First-principles data

rhombohedral LaPdZn2 (R3m); SevenNet-l3i5 (machine-learned potential); E_f: -0.57 eV atom⁻¹
LaZnAl2Si (I4mm); MACE-MPA-0 (machine-learned potential); E_f: -0.46 eV atom⁻¹
monoclinic InAlCl6 (C2); vdW-DF-cx; E_f: -1.59 eV atom⁻¹
orthorhombic Hf3Ni2IrCu3Al3 (Imm2); DFT (LDA) (remark: doubtful: it includes the strain energy of another functional's geometry); E_f: -0.56 eV atom⁻¹
monoclinic CaSnCl4 (C2/m); r2SCAN+rVV10; E_f: -1.95 eV atom⁻¹
tetragonal AuAgCu (I4mm); PET-OMAD-S (machine-learned potential); E_f: 0.00 eV atom⁻¹
tetragonal Ir2CoNiGe8 (I4/mmm); DFT (r2SCAN); E_f: -0.14 eV atom⁻¹
trigonal TiTa2WN4 (P3m1); PET-OMAD-S (machine-learned potential); E_f: -1.24 eV atom⁻¹
cubic HgYAuGa (F-43m); DFT (r2SCAN); E_f: -0.49 eV atom⁻¹
rhombohedral Ga7As4Sb3 (R3m); r2SCAN+D4 (remark: doubtful: it includes the strain energy of another functional's geometry); E_f: -0.31 eV atom⁻¹
trigonal YScPd2Ga2 (P-3m1); hybrid DFT (HSE06) (remark: doubtful: it includes the strain energy of another functional's geometry); E_f: -1.01 eV atom⁻¹
ZrRu3C (Pm-3m); DFT-PBEsol; E_f: -0.37 eV atom⁻¹
K2PbZrTe4 (P2/m); AM05; E_f: -0.89 eV atom⁻¹
orthorhombic PtAuCuZn (Pmmm); rev-vdW-DF2; E_f: -0.29 eV atom⁻¹
cubic NiCu2Al (F-43m); DFT-PBEsol; E_f: -0.28 eV atom⁻¹
HfAgCuIn (F-43m); PET-MAD-S 1.6 (machine-learned potential); E_f: -0.10 eV atom⁻¹